First-principles data

HSE06 gives the neutral arsenic vacancy (site 4 of 8) in Al3As4Ga in P3m1 (64-atom supercell, referenced to the pure elements) (remark: doubtful: it includes the strain energy of another functional's geometry) a formation enthalpy of 4.26 eV. r2SCAN gives a Ga3RhSc2(10-10) slab in P63/mmc (d_slab = 13.6 Å) an avg. NN distance rNN of 2.695 Å, a slab thickness between the outermost nuclei of 12.46 Å and a shortest interatomic distance d_min of 2.544 Å. r2SCAN gives an OPb2Ti6(10-10) slab in P-3m1 (d_slab = 5.1 Å) an E_vac − EF of 4.02 eV. MACE-MPA-0 (machine-learned potential) predicts that a substitutional bromine impurity at the selenium site in AsCuGa2Se2 in I-4m2 (on 1 of 10 sublattice sites) has a substitutional energy of 0.16 eV. LDA predicts that F5GaGe in C2/c has a conduction-band effective mass of 0.87 m_0. PET-MAD-S 1.6 (machine-learned potential) predicts that a CuSeTe(0 0 1) slab in P213 (d_slab = 12.6 Å) has a surface energy of 0.17 J/m2. PET-OMAD-S (machine-learned potential) predicts that the neutral platinum vacancy (6-fold site) in Ba3Pt7Sn2 in C2/m (36-atom supercell, referenced to the pure elements) has a formation enthalpy of 1.91 eV. r2SCAN predicts that S substituting for O (site 2 of 3) in CaMg3C4O12 in R32 (1 in 24) has a substitutional energy of 4.37 eV. HSE06 gives a substitutional gold impurity at the titanium site in barium titanium oxide in Amm2 (on 1 of 6 sublattice sites) a computed E_LUMO − E_HOMO of 1.790 eV, a net magnetic moment of the simulation cell (spin only) of 1 μ_B and a largest local spin magnetic moment μ_spin of 0.401 μ_B. r²SCAN+rVV10 gives a Pd5V(0 1 0) slab in Cmmm (d_slab = 22.8 Å) a net spin moment of 0.22 μB/atom. PET-MAD-S 1.6 (machine-learned potential) gives Au5Zn4Al in P4/mmm (remark: doubtful: it relaxed to a cell whose proportions differ from the given one's by over 8%) a lowest q = 0 optical phonon frequency ν_opt (minus sign if imaginary) of 29.30 cm-1. PBEsol+SOC predicts that Sb substituting for Zn (site 2 of 3) in Mg3Zn3S4Se2 in P3m1 (1 in 12) has a net magnetic moment of the simulation cell (spin only) of 0.993 μ_B, a largest local spin magnetic moment μ_spin of 0.256 μ_B and a maximum absolute local orbital moment of 0.003 μ_B. HSE06 predicts that Ge3Si3V2W in C2 has a computed electronic band gap of 0.00 eV. mTASK predicts that Mg substituting for Fe in Sr2FeO3F in I4mm (1 in 4) has a net magnetic moment of the simulation cell (spin only) of 4 μ_B and a largest local spin magnetic moment μ_spin of 4.096 μ_B. HSE06 predicts that a Mg2Y3(1 1 0) slab in P4/mmm (d_slab = 10.4 Å) (remark: doubtful: it includes the strain energy of another functional's geometry) has a surface energy of 0.97 J/m2. LDA predicts that an AlOs(1 1 0) slab in Pm-3m (d_slab = 10.6 Å) has a computed electronic band gap of 0.00 eV. Experimentally, bulk AlOs (Pm-3m) has a band gap of 0 eV (a metal, no gap). r²SCAN+SOC predicts that a neutral S vacancy (site 4 of 4) in CdZn7S6Te2 in Cm (32-atom cell, from the pure elements) (remark: doubtful: it includes the strain energy of another functional's geometry) has a formation enthalpy of 4.10 eV. r²SCAN+SOC predicts that a GeTi5(0 1 0) slab in Cmmm (d_slab = 19.1 Å) has a surface energy of 2.20 J/m2. PET-OMat-S (machine-learned potential) gives BiSc3Se6 in P21/m a volume per atom of 24.5 Å³/atom. HSE06 gives an Al2AsBi(1 1 0) slab in I-42d (d_slab = 4.3 Å) a CBM depth below vacuum of 3.37 eV. PBEsol gives a (100) thin film of NSb2Sr4 (ca. 10 Å thick, in the ordered crystal's own setting) a D(E) averaged from about 0.2 eV below to about 0.2 eV above EF of 1.077 states/eV per atom. PBEsol+DMFT predicts that PdSe6Cl2 in P21/c has a maximum long-time d-shell magnetic moment in the paramagnetic phase of 0.022 μ_B and a max. d-shell μ_inst of 0.826 μ_B. HSE06 predicts that TiV3 in P4/nmm (remark: doubtful: it includes the strain energy of another functional's geometry) has an E_f of 0.05 eV atom⁻¹. LDA predicts that a substitutional tin impurity at the iridium site in Ca5Ir3O12 in P-62m (on 1 of 6 sublattice sites) has a D(E) averaged from about 0.4 eV below to about 0.4 eV above EF of 0.543 states/eV per atom. mBEEF predicts that a substitutional rhodium impurity at the hafnium site (15-fold site) in Hf5Si3 in P63/mcm (on 1 of 20 sublattice sites) has a D(E) averaged from about 0.4 eV below to about 0.4 eV above EF of 0.513 states/eV per atom. vdW-DF-C09 predicts that neutral interstitial oxygen in 1T-platinum diselenide in P-3m1 (supercell of 27 atoms, under selenium-rich conditions) (remark: doubtful: it includes the strain energy of another functional's geometry) has a formation enthalpy of 0.07 eV. r²SCAN+D3(BJ)-ATM gives a substitutional cadmium impurity at the indium site in InN6Sc3Y2 in Pmmm (on 1 of 4 sublattice sites) a substitutional energy of 1.31 eV. r2SCAN predicts that an InPt2Sc(1 1 0) slab in Fm-3m (d_slab = 9.2 Å) has an avg. NN distance rNN of 2.738 Å, a slab thickness between the outermost nuclei of 7.402 Å and a shortest interatomic distance d_min of 2.677 Å. LDA predicts that a neutral antimony-on-indium antisite (site 5 of 6) in AsIn6P4Sb in P3m1 (36-atom supercell, referenced to the pure elements) (remark: doubtful: it includes the strain energy of another functional's geometry) has a formation enthalpy of 1.77 eV. r2SCAN predicts that a substitutional bismuth impurity at the tin site (site 2 of 3) in La2Pd3Sn4Ti in C222 (on 1 of 12 sublattice sites) has a length of lattice vector a of 6.351 Å, a lattice parameter b of 6.357 Å, a lattice parameter c of 11.55 Å, an average distance from the dopant site to its 4 nearest neighbors of 2.789 Å and a lattice volume change on a per-atom basis of 0.932 %. HSE12s predicts that Ge3C4 in Cm has a D(E) averaged from about 0.4 eV below to about 0.4 eV above EF of 0.139 states/eV per atom. r2SCAN gives an AuMn2Zr3(1 1 0) slab in P4/mmm (d_slab = 6.7 Å) (remark: doubtful) an E_vac − EF of 3.96 eV.